Calculated properties

* rutile TiO2/HfO2 (001) superlattice, 1 and 3 cation planes in turn, stress-free, space group Cmmm: r2SCAN+rVV10 (remark: not checked against measurements) share of O in the valence band edge 0.99, share of Ti in the conduction band edge 0.76, share of Hf in the conduction band edge 0.17, share of O in the conduction band edge 0.07
* gaseous MoCl4, name: molybdenum tetrachloride: PBE0-D3(BJ)//ωB97X-D3(BJ) (remark: the singlet is spin-contaminated, so the true gap is probably about twice this) electronic energy of the singlet relative to the triplet 0.36 eV
* B-tantalum pentoxide, Cd-for-Ta substitution: HSE06 hybrid DFT distance from the Cd atom to its nearest neighbour, O (charge -3) 2.12 Å, displacement of the Cd atom from the lattice site (charge -3) 0.08 Å
* gallium nitride (P63mc), ordered In-for-Ga substitution (1 per 6 Ga sites), wurtzite, charge-neutral Ga5InN6 supercell, space group P31m, uniaxial tension along [0001], other stress components relaxed: r2SCAN meta-GGA transverse strain (along [2-1-10], at 13.8% tensile strain) -1.5 %, transverse strain (along [2-1-10], at 15% tensile strain) -1.4 %
* atomic H on the Ru/Si-terminated CsCl-type RuSi(110) surface, 1.4 H atoms per nm², energetically preferred site: rev-vdW-DF2 height of H above the clean surface's top atoms 1.53 Å, distance from H to the nearest Ru 1.64 Å, Bader charge of H -0.14 e
* amorphous SiO2 surface bearing 4.1 OH groups per nm², MoO2Cl2 adsorbed on a full inhibitor layer of acetic acid (bound by AcOH + OH* → C2H3O2* + H2O; 3.4 per nm²), lateral cell area 1.45 nm², under 10 Pa of gas: transition-state theory on optB88-vdW//r2SCAN+rVV10 (remark: not checked against measurements; one patch of a glass that a learned potential made; the slab has a lower form; with estimated vibrations) log10 of the equilibrium fractional coverage by the intact molecule, ignoring reactions (400 °C) -7.8
* the reaction CH3NC(CH3)NCH* → CH3NC(CH3)NC* + H* on Cu(111): optB88-vdW//rev-vdW-DF2 (remark: the same calculation in rev-vdW-DF2 missed its lab check) activation barrier from the adsorbed reactant 0.99 eV
* La5Ru2 (C2/c), structure optimized with r2SCAN, axes chosen so that a > c > b: PBEsol + Boltzmann transport with a constant relaxation time (remark: the same calculation in r2SCAN missed its lab check on Hall coefficients for a constant mean free path) ordinary weak-field Hall coefficient at 295 K (negative if electron-like) (averaged over directions) -2.03 ×10⁻¹⁰ m³/C
* the gas-phase ion-pair formation e⁻ + Fe(chd)(CO)2 → Fe(chd)(CO)⁻ + CO⁺ + e⁻, chd: 1,3-cyclohexadiene: B2GP-PLYP-D3(BJ)//ωB97X-D3(BJ) (remark: not checked against measurements; the double hybrid and the other functionals disagree; a ground state's spin is unsure; spin-contaminated) thermochemical threshold energy at 0 K 15.66 eV
* one molybdenum atom on free-standing monolayer 1H-WS2 with oxygen in place of one sulfur of the upper face: rev-vdW-DF2 on r2SCAN+rVV10 geometries (remark: not checked against measurements; assumes that the spin changes freely; a lower state that displaces an atom of the sheet isn't counted) barrier to pass through the sheet from its deepest site 3.88 eV
* β-Si3N4(0001) termination carrying 6.0 NH2 + 6.0 NH per nm², C atom (in C6H18HfN3; bonded to 2 H, N and C; one of 2 alike) of the adsorbed product of the step N-Hf(NEtMe)3* + NH3 → N-Hf(NH2)(NEtMe)2* + HNEtMe (earlier: Hf(NEtMe)4 binds at N-H and loses NEtMe as HNEtMe), surface coverage 0.67 nm⁻²: r2SCAN on r2SCAN+rVV10 geometries (remark: the product may have lower forms) Bader charge of C (ground state) 0.39 e, Bader charge of C (with the core hole, counting its charge) -0.70 e, adsorbate's gain of Bader electrons with the core hole (which overstates the charge transfer) 0.10, range of the initial-state C 1s shifts over the like atoms (highest less lowest) 0.20 eV
* isolated neutral Br–Pb atom pair, ΔE = E_pair − ΣE_atom, lowest electronic state identified: scalar-relativistic LDA (remark: not checked against measurements) interaction energy (0.8 Å apart) 649.3 eV, interaction energy (0.9 Å apart) 399.6 eV, interaction energy (1 Å apart) 250.0 eV
* L12 TaIr3 (Pm-3m), r2SCAN structure: PBEsol + Boltzmann transport with a constant mean free path (remark: the same calculation in r2SCAN missed its lab check) ordinary weak-field Hall coefficient at 295 K (negative if electron-like) 0.782 ×10⁻¹⁰ m³/C
* 2H-WS2 (P63/mmc) with a substitutional As_S density of 5.7×10²⁰ cm⁻³ (1.56% of the S sublattice), bulk layered material, ordered neutral dopants, lattice constants fixed at pristine r2SCAN+rVV10 values, SOC neglected: LAK on r2SCAN+rVV10 geometries (remark: the same calculation in HSE06 missed its lab check) calculated change in the band gap (undoped host with as many holes in jellium) 0.003 eV, optical effective mass (undoped host with as many holes in jellium) 0.744 m_e, unscreened plasma energy (undoped host with as many holes in jellium) 1.03 eV
* amorphous In-Ga-Zn oxide (In:Ga:Zn = 2:2:1), O atom (bonded to 2 In and 1 Ga at 1.86 to 2.16 Å), defect-free, quenched sample 2: HSE06 on r2SCAN geometries (remark: such values missed their lab check; a learned potential made the glass) quadrupole coupling C_Q of ¹⁷O 4.56 MHz
* bare C54-TiSi2(001) slab, reaction HfCl4 → HfCl3* + Cl* at a full inhibitor layer of bis(dimethylamino)dimethylsilane (bound by SiMe2(NMe2)2 → SiC4H12N* + C2H6N*; 1.3 per nm²), simulation cell cross-section 1.57 nm²: r2SCAN+rVV10 (remark: not checked against measurements; from a constrained structure, not a true saddle; other bonds change too; the slab has a lower form; the top may be a constrained point on the way into the layer) transition-state energy (relative to the separated reactants) -0.39 eV, shift of the transition-state energy by the inhibitor (inhibited less uninhibited surface, each at its best site) 3.01 eV